Computed values

r2SCAN+rVV10 with HSE06 band edges gives PbI2 on MoSeTe an electron barrier from the lower sheet into the upper of -0.849 eV. r2SCAN+rVV10 gives the hexagonal Hf3Al3C5(0001)/cubic ZrIr3(111) interface a work of separation of 4.34 J/m², a shortest distance across of 2.49 Å and a contact potential of -0.836 eV. r2SCAN+rVV10 gives I4/mcm W5Si3(101) on R-3m Sr3P2O8(0001) a shortest distance across of 2.03 Å and an interface dipole of 3.16 eV. r2SCAN+rVV10 predicts that the tetragonal In(101)/tetragonal MoO2(101) interface, lattice match 2 has a work of separation of 1.09 J/m² and a shortest distance across of 2.43 Å. r2SCAN+rVV10 with HSE06 band edges gives P4/nmm BaHBr(001) on Pmn21 Te2SO7(010) a valence offset (film less substrate) of 3.33 eV and a conduction offset (film less substrate) of 2.58 eV. r2SCAN meta-GGA predicts that Rh on Ga2AsP(001) has an interface energy of -0.462 J/m². the Wannier-Mott model (on r2SCAN's masses and permittivity) predicts that CaZnOS in P63mc (remark: by the Wannier-Mott model) has a computed binding energy of the exciton that the optical gap counts of 0.13 eV. HSE06 with r2SCAN's spin-orbit shift gives the Bi2Se3/WSeS vdW heterojunction a computed lower sheet's gap of 1.90 eV and a computed upper sheet's gap of 0.915 eV. r2SCAN meta-GGA gives Ga2(HPO3)3 in P63/m a net moment of 0.00 μB/atom. r2SCAN+rVV10 with HSE06 band edges gives I213 Hg3S2Cl2(100) on F-43m CdSe(100) a valence offset (film less substrate) of -1.34 eV and a conduction offset (film less substrate) of 0.344 eV. r2SCAN+rVV10 gives the cubic YNi2(100)/cubic Mo3Al2C(100) interface a work of separation of 4.06 J/m², a shortest distance across of 1.97 Å and a contact potential of -0.366 eV. r2SCAN meta-GGA gives Ca2 Nb2 O7 in Fd-3m a strain at the best match to 4H-SiC(0001) that keeps its symmetry of 16.6 %, a strain at the best simple match to 4H-SiC(0001) that keeps its symmetry of 16.6 % and a strain at the best simple match to 4H-SiC(0001) of 16.6 %. r2SCAN+rVV10 predicts that the monoclinic TaAs2(20-1)/trigonal HfS2(0001) interface (remark: this method failed a lab check: work of separation) has a work of separation of 0.355 J/m². r2SCAN meta-GGA predicts that NdNiGe3 in Cmmm has a bulk modulus of 103 GPa. r2SCAN+rVV10 predicts that the orthorhombic Sb2Se3(101)/cubic Cu3TaS4(110) interface has a work of separation of 0.488 J/m², a shortest distance across of 2.31 Å and an interface dipole of -0.0981 eV. r2SCAN meta-GGA gives HfO2 with a HfZr metal gate (remark: a learned potential made the glass) a work function of the parted electrode of 3.45 eV and a unrelaxed work of separation of 4.10 J/m². r2SCAN+rVV10 gives K(110) on Al-ended V2AlC(0001) (211 MAX structure) a work of separation of 0.850 J/m², a work of adhesion (at most twice the metal's surface energy) of 0.265 J/m², a contact angle of 0 degrees and a spacing of 3.15 Å. r2SCAN+rVV10 with HSE06 band edges predicts that tetragonal BAsO4(100) with a cubic InTe(100) overlayer (remark: this method failed a lab check: a barrier's change between two metals on one substrate) has an electron barrier of 0.356 eV and a hole barrier of 6.39 eV. r2SCAN meta-GGA predicts that Ti2Sn3 in Cmce has a work of adhesion to MgO(001) by r2SCAN of 0.48 J/m² and a wetting ratio with MgO(001) by r2SCAN of 0.20. r2SCAN+rVV10 predicts that the hexagonal BaAg5(11-21)/tetragonal Cu2ZnGeS4(001) interface (remark: this method failed a lab check: work of separation) has a work of separation of 1.12 J/m². r2SCAN+rVV10 gives the tetragonal TaMoN(001)/cubic SrSe(100) interface a shortest distance across of 2.97 Å and an interface dipole of 0.745 eV. HSE06 + spin-orbit coupling gives the InxAl1−xN (x = 0.125)/AlxGa1−xN (x = 0.3125) interface, coherently strained to (0001)-oriented In0.125Ga0.875N an electron barrier from the first layer into the second of -0.370 eV, a computed first layer's gap of 4.16 eV and a computed second layer's gap of 3.56 eV. r2SCAN+rVV10 gives I-42m Cu2ZnGeS4(110) on Fm-3m Xe(110) a work of separation of 0.195 J/m², a shortest distance across of 3.10 Å and an interface dipole of 0.597 eV. r2SCAN+rVV10 gives the monoclinic Ga2O3(100)/monoclinic Ga4GeO8(001) interface a work of separation of 1.51 J/m², a shortest distance across of 1.86 Å and an interface dipole of -1.22 eV.